A vacancy of C next to a vacancy of C in 4H-SiC (P63mc) (on the hexagonal site of C and the quasi-cubic site of C, net spin 1 μB at charge +3 and 0 μB at charge +2) was studied in r2SCAN (remark: the pair isn't bound at some charges; one vibration describes it poorly; such barriers missed their lab check, and real ones can be far lower), where its height of the crossing point above the initial-state minimum in the configuration coordinate diagram, hole capture at q = +2 equals 0.14 eV and its activation barrier for capture of a hole at charge +2, Marcus model equals 0.09 eV.
Sr on Hf's site next to interstitial H in monoclinic HfO2 (P21/c) (net spin 1 μB at charge -2 and 0 μB at charge -3) was studied in r2SCAN (remark: one charge is never the lowest (negative U); the pair isn't bound at some charges; one vibration describes it poorly; such barriers missed their lab check, and real ones can be far lower), where its classical e⁻ capture barrier (CCD curve crossing, q_initial = -2) equals 0.02 eV and its electron capture barrier from Marcus theory (initial charge state -2) equals 0.07 eV.
Within HSE06, a Ga substitutional neighboring a Si vacancy in Si (elemental silicon) (total spin moment of 1 μB in the 0 charge state and 2 μB in the -1 charge state) (remark: the spin is unsure; from an extrapolated curve; such barriers missed their lab check, and real ones can be far lower) is found to have a height of the crossing point above the initial-state minimum in the configuration coordinate diagram, hole capture at q = -1 of 0.74 eV.
Within r2SCAN, Sb replacing N in beta-trisilicon tetranitride (P63/m, No. 176) (on N bonded to 3 Si at 1.74 Å on average, magnetization 0 μB per cell at charge +2 and 1 μB per cell at charge +1, not the lowest-energy form at charge +2) (remark: it has rearranged away from the named sites; one charge is never the lowest (negative U); from an extrapolated curve; such barriers missed their lab check, and real ones can be far lower) is found to have a classical e⁻ capture barrier (CCD curve crossing, q_initial = +2) of 2.44 eV.